Computed values

| Formula | Method | Remark | Thermodynamically stable charge state with the Fermi level at mid-gap [e] | Upper limit of the stable charge-state range [e] | Lower limit of the stable charge-state range [e] |
|---|---|---|---|---|---|
| Al_ad on free-standing puckered single-layer SnS | HSE06 | a further charge may be stable | 1 | 2 | -1 |